DFT results

With r²SCAN+rVV10 shifted to the HSE06 gap, we obtain for Cs1 Mn1 Te2 (C2/m) a n(589 nm) at 12° from the a axis of 2.18, an index of refraction for b-polarized light (589 nm) of 2.66 and a refractive index (589 nm, 31° from c) of 2.70. With r2SCAN, we obtain for Ag1 Sc1 Y1 Zn1 (F-43m) an ε_2^inter(3 eV) of 9.3 and an ε_2^inter(5 eV) of 5.5. Calculations on Ge5 Ni6 (C2/m) with r2SCAN yield a N_3d(E_F) of Ni in states/(eV·Ni atom) of 0.32, a N_4s(E_F) of Ge in states/(eV·Ge atom) of 0.040 and a N_4p(E_F) of Ge in states/(eV·Ge atom) of 0.19. Calculations on Yb3Ga8 (Immm) with r2SCAN yield a formation energy from the elements of -0.55 eV atom⁻¹. With r2SCAN, we obtain for Al1 Fe2 Ge1 (P4/mmm) a largest local spin moment inside an integration sphere of 1.91 μB, a mean spin splitting ⟨ΔE_s⟩ of the filled bands (topmost 1 eV) of 0.130 eV and an average spin splitting in the lowest 1 eV of unoccupied states of 0.18 eV. With r2SCAN, we obtain for Li2 O4 Si1 Sr1 (I-42m) a distance to the convex hull of 10 meV per atom, a cohesive energy of 5.51 eV atom⁻¹ and a density ρ of 3.62 g/cm^3. Calculations on KCdMnBr5 (C2/c) with r²SCAN+U+rVV10 yield a m*_h (6° off [101]) of 2.5 m_0, a m*_h (2° off [10−1]) of 9.3 m_0 and a m*_h,b of 14 m_0. With r2SCAN, we obtain for As1 O6 Rh2 (Pnnm) an occupation n_2p per O atom of 4.8 and a centre of gravity of the occupied O 2p states with respect to the Fermi energy of -4.73 eV. Calculations on C2 Ge1 S1 Ti4 (P-6m2) with r2SCAN yield a C_abs/V of a small sphere in water (400–700 nm) of 16 μm²/μm³ and a C_abs/V of a small sphere in water (700–1350 nm) of 5.1 μm²/μm³. With r²SCAN+rVV10, we obtain for Ag1 Cl6 Hg1 Rb2 (P21/c) a mean atoms-in-molecules (AIM) basin volume for Rb of 28.8 Å^3, a mean atoms-in-molecules (AIM) basin volume for Ag of 16.6 Å^3, a mean atoms-in-molecules (AIM) basin volume for Hg of 19.9 Å^3 and a mean atoms-in-molecules (AIM) basin volume for Cl of 31.0 Å^3. Calculations on C1 La4 S2 Se1 (P2/m) with r²SCAN+rVV10 yield a bare conduction-electron plasma energy E_p of 3.14 eV, an unscreened plasma energy (minimum over polarisation directions) of 2.89 eV, a lowest volume plasmon energy E_p of 11.72 eV, a solar absorptance at zero transmittance of 62 %, a visible light transmittance of a 10 nm film of 72 % and a width of the hyperbolic region of 0.00 eV. Calculations on Ba2 Ca1 Cu2 O8 Tl2 (I4/mmm) with r²SCAN+U yield a mean atoms-in-molecules (AIM) basin volume for Tl of 19.1 Å^3, a mean atoms-in-molecules (AIM) basin volume for Ba of 22.6 Å^3, a mean atoms-in-molecules (AIM) basin volume for Ca of 11.0 Å^3, a mean atoms-in-molecules (AIM) basin volume for Cu of 10.4 Å^3 and a mean atoms-in-molecules (AIM) basin volume for O of 13.5 Å^3. Calculations on Np2AsN2 (P-3m1) with r2SCAN yield an absolute value of the nuclear quadrupole coupling constant of nitrogen of 0.061 MHz and a highest ν_NQR(N) of 0.054 MHz. Calculations on Al2 La1 Pd2 (I4/mmm) with r2SCAN yield a wavelength of the dip in R(λ) of 400 nm and a dip reflectance of 36 %. Calculations on MoPd3 (R-3m) with r2SCAN yield a K_0 of 207 GPa. With r2SCAN, we obtain for Zr2Pd2Zn (P4/mbm) a ρ × λ (worst axis) of 17.3 ×10⁻¹⁶ Ω m².